Computed values

TiNbVN$_3$ in Imm2, under +3.38% shear between [100] and [001] by DFT-r2SCAN → ⟨d$_{NN}$⟩ 2.065 Å, shortest Ti–X distance (X in the first shell) 2.017 Å, maximum first-shell bond length around titanium 2.141 Å